Calculated properties

Task: estimate the LAK on r2SCAN geometries result for an O atom (bonded to 2 In and 1 Zn; 3.67 Å from the defect) at an O vacancy holding one H (charge -1; as H on metal; the missing O was bonded to 1 In, 1 Ga and 1 Zn; nearest metals Ga at 1.4 Å, In at 1.7 Å, Zn at 2.2 Å, Zn at 3.3 Å and In at 3.5 Å) in amorphous InGaZnO4 (remark: such values missed their lab check; a learned potential made the glass; metals trap two of the electrons, and in HSE06 such forms are almost never as stable as charge +1).
Answer: quadrupole coupling C_Q of ¹⁷O 4.25 MHz